First-principles data

Task: estimate the PET-OMat-S (machine-learned potential) result for Fe8Ni2InGa3 (Pm).
Answer: mean atomic volume 12.6 Å3/atom

Q: What does PBEsol give for Pd at the Ga position (Pd(Ga)) in wurtzite gallium phosphide (No. 186) (1 in 18) (remark: doubtful)?
A: The total magnetization of the cell is 0.257 μB and the maximum site-projected spin moment is 0.054 μB.

Task: estimate the PBEsol result for the Pd3AgCu2 (10-10) surface (No. 164) (9.4 Å film).
Answer: specific surface energy 1.77 J/m²

Q: What does r2SCAN give for the Co8N (111) surface (No. 225) (8.2 Å film)?
A: The magnetization M is 1.53 μB per atom.

Q: What does TASK give for SnBi4S7 (No. 164)?
A: The calculated largest energy gap near the Fermi level is 1.304 eV and the calculated E_gap (HOMO-LUMO) is 1.304 eV.

Task: estimate the r²SCAN+D3(BJ) result for Al at the Zn position (Al(Zn)) in Ti5ZnGa2 (No. 12) (1 in 4).
Answer: substitution energy -0.71 eV

Q: What does rVV10 give for a 2D sheet of sodium hexachlorozirconate (No. 148) (4 layers) (remark: doubtful)?
A: The electron effective mass is 2.44 mₑ.

Q: What does LDA give for the Hf3Zr2Ti2N7 (100) surface (No. 12) (9.8 Å film)?
A: The vacuum work function is 3.14 eV.